{"compound": "CdCuS2", "space_group": "R3m", "method": "DFT (PBE)", "remark": "without LO-TO splitting", "highest optical phonon frequency at Γ [1/cm]": 298}
{"compound": "Mn2Fe3PdNi4", "space_group": "P4mm", "system": "+0.5% uniaxial strain along [110]", "method": "DFT (PBE)", "unit cell dimension a [angstrom]": 2.653, "lattice parameter c [angstrom]": 17.45, "volumetric mass density [g/cm3]": 8.360, "average nearest-neighbor distance [angstrom]": 2.530, "shortest Fe–X distance (X in the first shell) [angstrom]": 2.506, "maximum distance from Fe to its first-shell neighbors [angstrom]": 2.687}